Simulation summary

According to HSEsol, RuCo2IrRh2Al6 (space group Fmm2) (remark: doubtful: it includes the strain energy of another functional's geometry) has a configurational energy relative to the ordered Pmm2 structure containing 33% unlike pairs of -10.06 meV/atom.